- cubic ordered MgHf0.25Zr0.75RhGa (space group #215): rSCAN (remark: doubtful: it includes the strain energy of another functional's geometry) mixing energy relative to MgHfRhGa and MgZrRhGa in the F-43m structure -0.455 meV per atom
- tetragonal ordered MgHf0.5Zr0.5RhGa (space group #115): WC (remark: doubtful: it includes the strain energy of another functional's geometry) mixing energy relative to MgHfRhGa and MgZrRhGa in the F-43m structure -0.146 meV per atom